First-principles data

Y-doped monoclinic Hf$_{0.75}$Zr$_{0.25}$O$_2$ (P21/c) with Y on 12.5% of cation sites and charge-compensating vacancies on 3.12% of O sites, σ = 0, single SQS configuration, Hf$_{21}$Zr$_7$Y$_4$O$_{62}$ / PBEsol (remark: not checked against measurements) / orientationally averaged ε$_∞$ 4.88